Formula	Space group	System	Method	Result
RbBC4N4	I41/a	Si substituting for B, 1 in 4	DFT (r2SCAN)	substitution energy 2.66 eV
triclinic Mo<sub>2</sub>V<sub>2</sub>S<sub>7</sub>Se	P1, no. 1	Br-on-S substitution (Br<sub>S</sub>) (site 1 of 7), 1 in 14	r²SCAN+D3(BJ)	a-axis length 3.188 Å; length of lattice vector b 5.546 Å; unit cell dimension c 12.61 Å; average bond length at the dopant site (3 nearest neighbors) 2.543 Å; change in average atomic volume 1.326 %
triclinic Bi<sub>2</sub>Sb<sub>4</sub>Se<sub>3</sub>Te<sub>6</sub>	P1, no. 1	S-on-Se substitution (S<sub>Se</sub>) (next to 1 Bi and 5 Sb), 1 in 6	M06-SX	calculated largest eigenvalue gap in the neighborhood of the Fermi level 0.702 eV; calculated highest occupied to lowest unoccupied eigenvalue gap 0.702 eV
tetragonal uranium copper antimonide UCuSb<sub>2</sub>	P4/nmm, no. 129	-	hybrid DFT (HSE06)	net spin moment 0.60 μ_B/atom
rhombohedral CdGa<sub>4</sub>Sb<sub>4</sub>S	R3m, no. 160	-	DFT (PBEsol)	mean atomic volume 27.8 Å³ per atom
tetragonal Ta-Mo-Mn compound Ta<sub>2</sub>MoMn (110)	P4/mmm, no. 123	11.0 Å film	DFT (PBEsol)	work function 4.64 eV
HfRhAs	P-62m	(10-10) surface, 5.7 Å film	PET-MAD-S 1.6 (machine-learned potential)	surface energy per unit area 2.07 J/m²
antiperovskite Ni<sub>3</sub>ZnC	-	B-on-C substitution (B<sub>C</sub>), 1 in 8	DFT (PBEsol)	substitution energy -0.26 eV